DFT results

Q: What does r²SCAN give for ordered BaNa$_2$SnSe$_{0.5}$S$_{2.5}$Te [No. 8] (remark: doubtful: it includes the strain energy of another functional's geometry)?
A: The enthalpy of formation is -1.3 eV atom⁻¹.

Q: What does r²SCAN give for kesterite CdCu2GeSe4 [I-4]?
A: The enthalpy of formation is -0.4 eV atom⁻¹.

Task: estimate the r²SCAN result for ordered Cd$_{0.25}$Zn$_{0.75}$Se$_{0.125}$S$_{0.125}$Te$_{0.75}$ [No. 8].
Answer: enthalpy of formation -0.6 eV atom⁻¹

Q: What does SCAN give for HfW4Si3C8 [P3m1] (remark: doubtful: it includes the strain energy of another functional's geometry)?
A: The enthalpy of formation is 0.3 eV atom⁻¹.

Q: What does HSE06+D3(BJ) give for Nb3 S5 Te1 [No. 157] (remark: doubtful: it includes the strain energy of another functional's geometry)?
A: The enthalpy of formation is -1.1 eV atom⁻¹.

Q: What does HSE06 give for Sc2YAlN4 [Cmm2]?
A: The enthalpy of formation is -1.7 eV atom⁻¹.

Q: What does rSCAN give for Al1 Bi2 O6 Ru1 [No. 148] (remark: doubtful: it includes the strain energy of another functional's geometry)?
A: The enthalpy of formation is -1.7 eV atom⁻¹.

Task: estimate the PET-OMat-S (machine-learned potential) result for RuCuCo [Pmm2].
Answer: enthalpy of formation 0.2 eV atom⁻¹

Task: estimate the LDA result for Ag1 In3 Sb2 Te2 [No. 115] (remark: doubtful: it includes the strain energy of another functional's geometry).
Answer: enthalpy of formation -0.1 eV atom⁻¹

Q: What does rev-vdW-DF2 give for O2 S2 Sb4 Se1 Te1 [No. 2] (P-1 ordering, 67% unlike pairs)?
A: The enthalpy of formation is -0.7 eV atom⁻¹.

Task: estimate the RPA@PBEsol result for Ni1 V1 [No. 129] (remark: doubtful: it includes the strain energy of another functional's geometry).
Answer: enthalpy of formation -0.2 eV atom⁻¹

Q: What does vdW-DF3-opt2 give for ordered ZrIn$_{0.5}$Al$_{0.375}$Ga$_{0.125}$ [No. 139] (remark: doubtful: it includes the strain energy of another functional's geometry)?
A: The enthalpy of formation is -0.4 eV atom⁻¹.